Computed values

Within SevenNet-0 (machine-learned potential), Ac2SeH4 [R-3m] (on the lattice of Ac2SH4) is found to have a bulk elastic modulus of 77 GPa.
Within DFT (r2SCAN), NbCo2B4 [Immm] (on the lattice of CrCo2B4) is found to have a bulk elastic modulus of 465 GPa.
Within EAM (force field), Fe3Pt2PdNi2 [Pmmm] is found to have a bulk elastic modulus of 185 GPa.
La2Pd4P3 [I-4m2] was studied in DFT (r2SCAN), where its bulk elastic modulus equals 128 GPa.